First-principles data

YBa2Ag3O6 (No. 123) (at 8 GPa) was studied in HSE06, where its theoretical band gap equals 0.00 eV.
MnCo (Pm-3m) (+3% uniaxial strain along [001]) was studied in MACE-MPA-0 (machine-learned potential), where its energy relative to the unstrained cell equals 5.327 meV/atom and its uniaxial stress, positive in tension equals 4.515 GPa.
Within GW (G0W0@HSE06), C16H2Br2F10N4 (P-1) (at 4 GPa) is found to have a theoretical smallest direct gap of 4.270 eV.
SbAs5S3Se6 (No. 8) was studied in GLLB-SC, where its theoretical smallest direct gap equals 1.070 eV.